Computed values

TASK gives an O vacancy near the interface of amorphous HfO2 on amorphous InGa3Zn2O8 (2.5 Å into the amorphous InGa3Zn2O8 from interface 1, at a site bonded to 2 Ga + 1 In) (remark: one site in one model; a metastable level in HSE06; the glass itself may hold the carrier; includes a wider rearrangement of the stack; not converged with the cell's size; a lower structure may be missing; the same calculation in HSE06 missed its lab check) a transition level above valence band of amorphous InGa3Zn2O8 (+2/+1) of 2.37 eV.
PBEsol (partly with r²SCAN force constants) + T-matrix gives vanadium substituting for C in 4H-silicon carbide (4H structure, vanadium shifted off the quasicubic carbon site to an interstitial-like position next to the vacancy, charge state +3) (remark: not checked against measurements; the defect's scattering is probably a little low; a weak resonance can come from the cell's size; from a small supercell, whose images affect the defect strongly) a resonant phonon-scattering frequency of 4.0 THz.
transition-state theory on rev-vdW-DF2//r²SCAN+rVV10 predicts that HfCl4 adsorbed on a full inhibitor layer of acetic acid (bound by AcOH → C2H3O* + O* + ½ H2; 3.9 per nm²), less one molecule per cell, on bare molybdenum(110) (1.54 nm² periodic slab model) (remark: not checked against measurements; with estimated vibrations) has a Arrhenius activation energy of molecular desorption (250 °C) of 2.09 eV, a log10 of the rate constant of molecular desorption in s⁻¹ (150 °C) of -7.8, a log10 of the rate constant of molecular desorption in s⁻¹ (250 °C) of -3.0 and a log10 of the rate constant of molecular desorption in s⁻¹ (350 °C) of 0.2.
r²SCAN+rVV10 predicts that Pbca ZrO2 doped with Ta on 12.5% of cation sites, charge-compensated by vacancies on 3.12% of cation sites (zero pressure, one Zr27Ta4O64 SQS) (remark: not checked against measurements) has a shortest edge of the pseudocubic cell of 5.003 Å, a middle edge of the pseudocubic cell of 5.070 Å and a longest edge of the pseudocubic cell of 5.239 Å.
ωB97M-V//ωB97X-D3(BJ) predicts that the dissociation of PtCl2(CO)2⁻ into PtCl(CO)2⁻ and Cl in the gas phase (remark: not checked against measurements) has a dissociation energy at 0 K of 2.12 eV.
ωB97M-V//ωB97X-D3(BJ) gives gaseous AcOMe (name: methyl acetate) a O 2p share of the orbital emptied by vertical ionization of 86 %, a C 2p share of the orbital emptied by vertical ionization of 10 % and a root-mean-square radius of the orbital emptied by vertical ionization of 1.3 Å.
r²SCAN+rVV10 gives the etch step (*O)2SiF2 + HF(g) + H2O(g) → (*O)SiF3 + *OH + H2O(g) (HF breaking the Si-O back bond, with H2O as the proton's relay) on a-SiO2, surface OH number density = 4.1 per nm² (1.45 nm² cell, Si site starting with 1.58 and 1.58 Å bonds to F and 1.59 and 1.61 Å bonds to O) (remark: not checked against measurements; a better way to the gas may need less; one patch of a glass that a learned potential made; one site of one small amorphous model; the reference surface relaxed to a lower form; the surface is metastable, as it has a lower form) a desorption energy of the gaseous product of 0.76 eV.
r²SCAN-D4//ωB97X-D3(BJ) predicts that the gas-phase ion-pair formation e⁻ + HCOOMe → OCH3⁻ + HCO⁺ + e⁻ (parent molecule: methyl formate) (remark: not checked against measurements) has a thermochemical threshold energy at 0 K of 11.10 eV.